formula  case  method  remark  result
hydroxylated h-La2O3(0001) with 10.0 OH nm⁻²  O atom (in CHO2; bonded to C, and to La of the surface; accepting an H bond from O) of the adsorbed product of the step OH* + HCOOH → O2CH* + H2O, at a coverage of 0.83/nm²  PBEsol ΔSCF on r²SCAN+rVV10 geometries  its lab check passed, but had no case like this; one of several forms of this termination; the surface is metastable, as it has a lower form; the substrate's O line converged slowly; the product may have lower forms; a little less sure, as it converged slowly  ΔE_B(O 1s) relative to the substrate line 3.60 eV
fluorinated m-HfO2(-111) at a coverage of 18.3 F atoms nm⁻²  O atom (bonded to O and 3 Hf of the surface) of adsorbed atomic O, at a coverage of 0.76/nm²  PBEsol ΔSCF on r²SCAN+rVV10 geometries  not checked against measurements; the surface is metastable, as it has a lower form; a bond of the surface opens; less sure, as electrons probably drifted into a level that the hole pulls down  ΔBE(O 1s) vs. gas-phase H2O (reference O bonded to 2 H) 0.36 eV
monoclinic HfO2(010) between TiN(001) electrodes  O atom (bonded to 1 Si at 1.68 Å and 2 Hf at 2.15 to 2.31 Å; bonded to the added Si; 2.1 Å into the monoclinic HfO2(010) from the electrode's outer plane) at Si on Ti's site (0.5 Å outside the electrode's outer plane) in a stack  PBEsol ΔSCF on r²SCAN geometries  atoms' shifts narrowly missed their lab check; one small model of the interface; the stack has a lower, rebuilt form  O 1s core-level shift (CLS) referenced to the same atom in the defect-free cell 1.00 eV; initial-state part of the defect-induced O 1s BE shift (same atom, with vs. without the defect) 0.51 eV; final-state component of the O 1s CLS vs. the same atom in the defect-free cell 0.49 eV
a-GaZnO (Ga:Zn = 1:1)  O atom (of those within 4 Å) whose 1s level changes most at an O vacancy (charge +2)  LAK ΔSCF on r²SCAN geometries  not checked against measurements; a learned potential made the glass; without the cell's charged background, about 0.2 eV higher per unit of positive charge; most sites include a lasting rearrangement of the glass  O 1s XPS binding energy shift from the oxygen average of the defect-free film, mean of the 5 sites coordinated to 3 Ga and 1 Zn 1.01 eV; O 1s XPS binding energy shift from the oxygen average of the defect-free film, mean of the 7 sites coordinated to 1 Ga and 2 Zn -0.17 eV
amorphous In2O3 capped with amorphous HfO2  O atom (bonded to 2 In at 2.13 to 2.15 Å and 2 Hf at 2.18 to 2.25 Å; 2.3 Å from the defect's centre; 0.3 Å into the amorphous In2O3 from the interface) at an O vacancy (charge +2; 1.3 Å into the amorphous In2O3 from the interface) in a stack  r²SCAN ΔSCF on HSE06 geometries  atoms' shifts narrowly missed their lab check; one small model of the interface; includes a wider rearrangement of the stack  O 1s core-level shift (CLS) referenced to the same atom in the defect-free cell 0.52 eV
nitrided GeO2 on Ge(001)  O atom (bonded to 1 P at 1.64 Å and 1 Ge at 1.75 Å with an angle of 120°; bonded to the added P; 5.2 Å into the amorphous GeO2 from the interface) at a Ge dangling bond (backed by three O) with P in place of the Ge (charge 0; 5.1 Å into the amorphous GeO2 from the interface) in a stack  HSE06 ΔSCF  atoms' shifts narrowly missed their lab check; one small model of the interface  O 1s core-level shift with respect to the mean binding energy in the interior of a-GeO2 without the defect 0.01 eV